First-principles data

Compound  Space group  System  Functional  Result  experiment
tetragonal SrLa2Cu  P4mm, tetragonal  -  PBEsol  ρ_calc 5.767 g/cm3; average nearest-neighbor distance 3.224 Å; unit-cell parameter a 3.678 Å; lattice parameter c 9.132 Å; average nearest-neighbor distance at the 8-coordinate Cu site 3.151 Å  -
cubic Cs2O  Fm-3m, cubic  -  r2SCAN  ρ_calc 4.997 g/cm3; average nearest-neighbor distance 3.121 Å; unit-cell parameter a 7.208 Å; average nearest-neighbor distance at the 4-coordinate Cs site 3.121 Å  Cs2O (CdCl2 type, R-3m): density = 4.69 g/cm³ (pycnometric)
monoclinic Ba2Ca4Se5S  C2, monoclinic  -  r2SCAN  ρ_calc 4.074 g/cm3; average nearest-neighbor distance 2.963 Å; unit-cell parameter a 7.587 Å; length of lattice vector b 13.06 Å; lattice parameter c 7.585 Å; conventional unit-cell parameter β 110.8 °  -
monoclinic SrMgAsO4F  C2/c, monoclinic  -  r2SCAN  ρ_calc 4.318 g/cm3; average nearest-neighbor distance 1.838 Å; unit-cell parameter a 6.849 Å; length of lattice vector b 9.181 Å; lattice parameter c 7.153 Å; conventional unit-cell parameter β 112.7 °  -
tetragonal TaNi6Al  P4/mmm, tetragonal  -  r2SCAN  ρ_calc 10.15 g/cm3; average nearest-neighbor distance 2.514 Å; unit-cell parameter a 3.594 Å; lattice parameter c 7.097 Å; average nearest-neighbor distance at the 12-coordinate Al site 2.517 Å  -
monoclinic Nb8Ni3Ru  C2/m, monoclinic  -  r2SCAN  ρ_calc 8.963 g/cm3; average nearest-neighbor distance 2.611 Å; unit-cell parameter a 8.534 Å; length of lattice vector b 7.186 Å; lattice parameter c 6.528 Å; conventional unit-cell parameter β 109.2 °  -
tetragonal In2S2Se  I41md, tetragonal  -  r2SCAN  ρ_calc 3.962 g/cm3; average nearest-neighbor distance 2.489 Å; unit-cell parameter a 7.402 Å; lattice parameter c 11.41 Å; average nearest-neighbor distance at the 4-coordinate In site 2.523 Å  -
monoclinic AgMgInSe3  Cm, monoclinic  -  r2SCAN  ρ_calc 4.869 g/cm3; average nearest-neighbor distance 2.576 Å; unit-cell parameter a 14.13 Å; length of lattice vector b 4.253 Å; lattice parameter c 6.074 Å; conventional unit-cell parameter β 115.2 °  -
tetragonal AuNi2Zn  I-4m2, tetragonal  -  r2SCAN  ρ_calc 12.32 g/cm3; average nearest-neighbor distance 2.612 Å; unit-cell parameter a 3.755 Å; lattice parameter c 7.263 Å; average nearest-neighbor distance at the 12-coordinate Ni site 2.626 Å  -
tetragonal TaPb2CGe2  I-4m2, tetragonal  -  PBEsol  ρ_calc 9.369 g/cm3; average nearest-neighbor distance 2.412 Å; unit-cell parameter a 3.408 Å; lattice parameter c 22.96 Å; average nearest-neighbor distance at the 4-coordinate Ta site 2.580 Å  -
A15 Mo3Sn  Pm-3n, cubic  -3% biaxial strain in the (001) plane  r2SCAN  ρ_calc 10.64 g/cm3; average nearest-neighbor distance 2.566 Å; smallest first-neighbour distance of molybdenum 2.448 Å; d_max from Mo to its first coordination shell 3.141 Å; out-of-plane strain normal to (001) 2.091 %  -
hexagonal Ti2MoAlC2  P63mc, hexagonal  -  r2SCAN  ρ_calc 5.437 g/cm3; average nearest-neighbor distance 2.215 Å; unit-cell parameter a 3.040 Å; lattice parameter c 18.52 Å; average nearest-neighbor distance at the 3-coordinate Mo site 2.102 Å  -
hexagonal ordered Si0.5Sn0.5  P63mc, hexagonal  -  HSE06  ρ_calc 4.498 g/cm3; average nearest-neighbor distance 2.600 Å; unit-cell parameter a 4.246 Å; lattice parameter c 27.77 Å; average nearest-neighbor distance at the 4-coordinate Sn site 2.601 Å  -
rhombohedral Rb3Al2GaBi3H3  R3, rhombohedral  -  r2SCAN  ρ_calc 4.975 g/cm3; average nearest-neighbor distance 2.209 Å; unit-cell parameter a 7.837 Å; lattice parameter c 19.02 Å; average distance from Ga to the nearest atom 1.632 Å; average distance from Al to the nearest atom 1.650 Å  -
trigonal Ga3Al3Sb5As  P3m1, trigonal  -  r2SCAN  ρ_calc 4.807 g/cm3; average nearest-neighbor distance 2.608 Å; unit-cell parameter a 4.280 Å; lattice parameter c 21.20 Å; average nearest-neighbor distance at the 4-coordinate Sb site 2.648 Å  -
monoclinic SnSi2Ge4C  Pm, monoclinic  -  r2SCAN  ρ_calc 4.898 g/cm3; average nearest-neighbor distance 2.238 Å; unit-cell parameter a 6.300 Å; length of lattice vector b 3.807 Å; lattice parameter c 6.748 Å; conventional unit-cell parameter β 90.12 °  -